First-principles data

crystal	system	method	remark	result
O dangling bond with a single Si back neighbor near the interface of an amorphous SiO₂ film on monolayer MoS₂	1.5 Å into the amorphous SiO2 from interface 1, Fermi level at the VBM of monolayer MoS2, against H2 molecules	r²SCAN+rVV10	one site in one model; not checked against measurements	formation energy of the charge state -1 defect from the hydrogen-passivated site 2.79 eV
a Ga dangling bond (backed by three N) near the interface of SiO2 on the polar faces of Al0.25Ga0.75N	0.5 Å into the Al0.25Ga0.75N from interface 1, the metal face, (0001), of Al0.25Ga0.75N against SiO2, Fermi level at the VBM of Al0.25Ga0.75N, against H2 molecules	r²SCAN	one site in one model; not checked against measurements	formation energy of the charge state +1 defect from the hydrogen-passivated site -1.43 eV; formation energy of the charge state 0 defect from the hydrogen-passivated site 1.02 eV; formation energy of the charge state -1 defect from the hydrogen-passivated site 4.07 eV
Ge_db (back-bonded to three O) near the interface of a nitrided GeO₂ film on a Ge(001) substrate	depth 5.1 Å in a-GeO₂ from interface 1, Fermi level at the Ge valence-band maximum, referenced to H₂ molecules	HSE	one site in one model; not checked against measurements	formation energy of the charge state 0 defect from the hydrogen-passivated site 1.31 eV; formation energy of the charge state -1 defect from the hydrogen-passivated site 1.74 eV
non-bridging O with a dangling bond, bonded to one Si, near the SiO₂/Si(001) interface of model 3	depth 5.4 Å in a-SiO₂ from interface 1, Fermi level at the Si valence-band maximum, referenced to H₂ molecules	r²SCAN	one site in one model; not checked against measurements	formation energy of the charge state -1 defect from the hydrogen-passivated site 2.66 eV
Si dangling bond (backed by three N) near the interface of SiO2 on Si3N4	6.8 Å into the amorphous Si3N4 from interface 1, Fermi level at the VBM of amorphous Si3N4, against H2 molecules	r²SCAN	one site in one model; a lower state of another sort isn't counted; not checked against measurements	formation energy of the charge state -1 defect from the hydrogen-passivated site 4.15 eV
Si dangling bond (backed by three Si) near the interface of HfO2/SiO2 on Si(001) (model 2)	0.8 Å into the Si from interface 1, the upper (001) face of Si against SiO2, Fermi level at the VBM of Si, against H2 molecules	r²SCAN	one site in one model; not checked against measurements	formation energy of the charge state +1 defect from the hydrogen-passivated site 1.20 eV; formation energy of the charge state 0 defect from the hydrogen-passivated site 1.13 eV; formation energy of the charge state -1 defect from the hydrogen-passivated site 1.68 eV
near-interface C dangling bond with three Si neighbours in SiO₂ on the polar 4H-SiC surfaces	0.9 Å into the 4H-SiC from interface 2, the C face, (000-1), of 4H-SiC against SiO2, Fermi level at the VBM of 4H-SiC, against H2 molecules	r²SCAN	one site in one model; not checked against measurements	formation energy of the charge state 0 defect from the hydrogen-passivated site 2.04 eV; formation energy of the charge state -1 defect from the hydrogen-passivated site 3.52 eV
N3≡Al• dangling bond near the Si₃N₄/polar Al₀.₂₅Ga₀.₇₅N interfaces	0.7 Å into the Al0.25Ga0.75N from interface 1, the metal face, (0001), of Al0.25Ga0.75N against Si3N4, Fermi level at the VBM of Al0.25Ga0.75N, against H2 molecules	r²SCAN	one site in one model; not checked against measurements	formation energy of the charge state +1 defect from the hydrogen-passivated site -1.21 eV; formation energy of the charge state 0 defect from the hydrogen-passivated site 1.32 eV; formation energy of the charge state -1 defect from the hydrogen-passivated site 4.73 eV
O(Hf)3 dangling-bond defect near the a-HfO₂/ML-MoS₂ interface	2.0 Å into the amorphous HfO2 from interface 1, Fermi level at the VBM of monolayer MoS2, against H2 molecules	HISS	one site in one model; not checked against measurements	formation energy of the charge state -1 defect from the hydrogen-passivated site 2.87 eV
an N dangling bond (backed by two Si) near the interface of Si4O5N2 on Si(001)	4.5 Å into the amorphous Si4O5N2 from interface 2, Fermi level at the VBM of Si, against H2 molecules	HSE	one site in one model; not checked against measurements	formation energy of the charge state 0 defect from the hydrogen-passivated site 2.76 eV; formation energy of the charge state -1 defect from the hydrogen-passivated site 2.42 eV
N dangling bond (backed by two Si) near the interface of nitrided SiO2 on Si0.75Ge0.25(110) strained to Si	0.2 Å into the Si0.75Ge0.25 from interface 2, Fermi level at the VBM of Si0.75Ge0.25, against H2 molecules	HSE	one site in one model; not checked against measurements	formation energy of the charge state -1 defect from the hydrogen-passivated site 2.28 eV
silicon dangling bond with two Si neighbors and one O neighbor, near the interface of a Hf₀.₅Zr₀.₅O₂/SiO₂ bilayer on Si(001)	0.6 Å into the Si from interface 1, the upper (001) face of Si against SiO2, Fermi level at the VBM of Si, against H2 molecules	HSE	one site in one model; not checked against measurements	formation energy of the charge state +1 defect from the hydrogen-passivated site 0.84 eV; formation energy of the charge state 0 defect from the hydrogen-passivated site 1.25 eV; formation energy of the charge state -1 defect from the hydrogen-passivated site 2.61 eV
SiO₂ on strained Si₀.₅Ge₀.₅(001), lattice-matched in-plane to Si	Si dangling bond (backed by two Si and one Ge, a centre of the Pb family) near the interface, 0.9 Å into the Si0.5Ge0.5 from interface 1, Fermi level at the VBM of Si0.5Ge0.5, against H2 molecules	r²SCAN	one site in one model; not checked against measurements	formation energy of the charge state 0 defect from the hydrogen-passivated site 1.09 eV; formation energy of the charge state -1 defect from the hydrogen-passivated site 1.19 eV
threefold-coordinated As with a dangling bond, bonded to one As, one Ga and one In, near the interface of Al₂O₃ on the As-terminated In₀.₅Ga₀.₅As(001) surface	0.9 Å into the In0.5Ga0.5As from interface 1, the upper As-terminated (001) face of In0.5Ga0.5As against Al2O3, Fermi level at the VBM of In0.5Ga0.5As, against H2 molecules	HISS	one site in one model; not checked against measurements	formation energy of the charge state +1 defect from the hydrogen-passivated site 0.92 eV; formation energy of the charge state -1 defect from the hydrogen-passivated site 0.98 eV
N3≡Si• dangling bond near the Si₃N₄/GaN polar-face interfaces	1.0 Å into the amorphous Si3N4 from interface 2, the N face, (000-1), of GaN against Si3N4, Fermi level at the VBM of GaN, against H2 molecules	HISS	one site in one model; not checked against measurements	formation energy of the charge state +1 defect from the hydrogen-passivated site -1.59 eV; formation energy of the charge state 0 defect from the hydrogen-passivated site 1.78 eV; formation energy of the charge state -1 defect from the hydrogen-passivated site 5.56 eV
a Ge dangling bond (backed by three Ge) near the interface of HfO2 on Ge(001)	0.4 Å into the Ge from interface 1, the upper (001) face of Ge against HfO2, Fermi level at the VBM of Ge, against H2 molecules	HISS	one site in one model; not checked against measurements	formation energy of the charge state 0 defect from the hydrogen-passivated site 0.63 eV; formation energy of the charge state -1 defect from the hydrogen-passivated site 0.98 eV
near-interface O dangling bond back-bonded to two Al for amorphous Al₂O₃ on monolayer MoS₂	1.2 Å into the amorphous Al2O3 from interface 1, Fermi level at the VBM of monolayer MoS2, against H2 molecules	HISS	one site in one model; not checked against measurements	formation energy of the charge state 0 defect from the hydrogen-passivated site 3.37 eV; formation energy of the charge state -1 defect from the hydrogen-passivated site 3.72 eV
Ga3≡N• dangling bond near the SiO₂/polar GaN interfaces	defect 1.0 Å deep in GaN from SiO₂/GaN interface 2, (0001̄) N face, EF − EV = 0 in GaN, vs. molecular H₂	HISS	one site in one model; not checked against measurements	formation energy of the charge state 0 defect from the hydrogen-passivated site 2.69 eV; formation energy of the charge state -1 defect from the hydrogen-passivated site 4.79 eV
Si dangling bond back-bonded to three C atoms near the Al₂O₃/4H-SiC(0001) interface	0.9 Å into the 4H-SiC from interface 1, the Si face, (0001), of 4H-SiC against Al2O3, Fermi level at the VBM of 4H-SiC, against H2 molecules	HISS	one site in one model; not checked against measurements	formation energy of the charge state +1 defect from the hydrogen-passivated site -0.40 eV; formation energy of the charge state 0 defect from the hydrogen-passivated site 1.57 eV; formation energy of the charge state -1 defect from the hydrogen-passivated site 4.57 eV
O(Hf)3 dangling-bond defect near the a-HfO₂/ML-WS₂ interface	1.5 Å into the amorphous HfO2 from interface 2, Fermi level at the VBM of monolayer WS2, against H2 molecules	HSE06+D3(BJ)	one site in one model; the defect moves or rebonds away from this site; not checked against measurements	formation energy of the charge state +1 defect from the hydrogen-passivated site 2.36 eV
Ga dangling bond back-bonded to three As atoms near the HfO₂/GaAs(110) interface	0.9 Å into the GaAs from interface 2, the lower (110) face of GaAs against HfO2, Fermi level at the VBM of GaAs, against H2 molecules	HSE	one site in one model; not checked against measurements	formation energy of the charge state +1 defect from the hydrogen-passivated site -0.34 eV; formation energy of the charge state 0 defect from the hydrogen-passivated site 0.77 eV; formation energy of the charge state -1 defect from the hydrogen-passivated site 1.91 eV
N DB with three Ga back bonds near the Al₂O₃/(0001) Al₀.₂₅Ga₀.₇₅N interface	defect 1.2 Å deep in Al₀.₂₅Ga₀.₇₅N from Al₂O₃/Al₀.₂₅Ga₀.₇₅N interface 2, (0001̄) N face, EF − EV = 0 in Al₀.₂₅Ga₀.₇₅N, vs. molecular H₂	HISS	one site in one model; not checked against measurements	formation energy of the charge state 0 defect from the hydrogen-passivated site 2.56 eV; formation energy of the charge state -1 defect from the hydrogen-passivated site 4.56 eV